Computed values

FeSb2 in Pnnm, (101) surface / r²SCAN / WF: 4.66 eV
orthorhombic CaIrSn$_2$ in Cmcm, (041) facet / r²SCAN / WF: 3.69 eV